Crystal & Space group & Method & Computed band-gap energy [eV] \\
\hline
trigonal InSiO3 & P-31m, no. 162 & HLE16 & 2.6 \\